Task: estimate the HSE06 result for a neutral vacancy on the Ni sublattice (10-fold site) in Ni7GaP2 (space group I4/mmm) (50-atom supercell, referenced to the pure elements) (remark: doubtful: it includes the strain energy of another functional's geometry).
Answer: E_form 1.27 eV

Task: estimate the r²SCAN+D3(BJ) result for neutral Al on the Au site (12-fold site) in Au4Ag3Al (space group P4/mmm) (32-atom supercell, referenced to the pure elements) (remark: doubtful: it includes the strain energy of another functional's geometry).
Answer: E_form -0.05 eV